Computed values

| Compound | Symmetry | Method | Surface energy σ [J/m²] |
|---|---|---|---|
| BaMnS<sub>2</sub>(132) | Pnma, no. 62 | r²SCAN+rVV10 | 0.8 |